First-principles data

With r2SCAN with half a core hole, we obtain for a hydroxyl's O at interstitial H (charge +1) in amorphous mixed oxide of indium, gallium and zinc in the atomic proportions 5:1:3 (remark: such values missed their lab check; a learned potential made the glass; some sites aren't minima in HSE06; some sites include a lasting rearrangement of the glass) a defect-induced shift of the O K-edge XANES centroid for the same atom (mean of 25 sites) of 1.48 eV, a ΔE_centroid (O K-edge XAS, same atom with defect minus without, min over 25 sites) of 0.78 eV, an O K-edge XAS center-of-mass shift relative to the same atom with no defect (top of the range over 25 sites) of 1.99 eV, an O K-edge XAS centroid shift std. dev. (1σ, 25 sites) of 0.24 eV, a shift in the centre of gravity of the O K-edge absorption with respect to the same atom in the absence of the defect, mean across the 8 sites with 2 In and 1 Zn bonded neighbours of 1.28 eV and an average defect-induced shift in the spectral centroid of the O K edge, same atom with and without the defect, for the 7 absorbing sites bonded to 3 In of 1.59 eV.
With LAK with a full core hole on r2SCAN geometries, we obtain for a hydroxyl's O at interstitial H (charge +1) in a-GaZnO (Ga:Zn = 1:2) (remark: such values missed their lab check; a learned potential made the glass; most sites include a lasting rearrangement of the glass) a defect-induced shift of the O K-edge XANES centroid for the same atom (mean of 27 sites) of 0.86 eV, a ΔE_centroid (O K-edge XAS, same atom with defect minus without, min over 27 sites) of 0.31 eV, an O K-edge XAS center-of-mass shift relative to the same atom with no defect (top of the range over 27 sites) of 1.24 eV, an O K-edge XAS centroid shift std. dev. (1σ, 27 sites) of 0.24 eV, a shift in the centre of gravity of the O K-edge absorption with respect to the same atom in the absence of the defect, mean across the 7 sites with 1 Ga and 1 Zn bonded neighbours of 0.91 eV and a shift in the centre of gravity of the O K-edge absorption with respect to the same atom in the absence of the defect, mean across the 6 sites with 1 Ga and 2 Zn bonded neighbours of 0.88 eV.